amorphous SiO2 with 4.1 OH/nm², band of the scissor of SiH2 bonded to two O (one mode per cell) at the reacting site after the step O-H* + O-SiH3* → (O)2SiH2* + H2 (earlier: SiH3(NiPr2) binds at O-H and loses NiPr2 as HNiPr2), 1.5 nm² cell | rev-vdW-DF2 (remark: not checked against measurements; one small patch, and a learned potential made the glass; the product may have lower forms) | IR band intensity per simulation cell (electric field along the surface normal): 100 km/mol
(0001) surface of β-Si3N4 bearing 6.0 NH2 and 6.0 NH per square nanometer, band of the C-C stretch of CH3 bonded to C (mixed with the wag of CH2 bonded to C and Si; one mode per cell) at the reacting site after the step N-H* + Si(nPr)Cl3 → N-Si(nPr)Cl2* + HCl, 1.5 nm² cell | PBEsol (remark: not checked against measurements; the product may have lower forms; rough, from few k-points) | sum of the two in-plane components of the infrared intensity per cell: 13 km/mol